{"formula": "LiBeB5As", "sg": "Cmce", "xc": "HSE06", "computed electronic band gap [eV]": 3.15}
{"formula": "Be3BN3", "sg": "R3m", "xc": "HSE06", "computed electronic band gap [eV]": 5.85}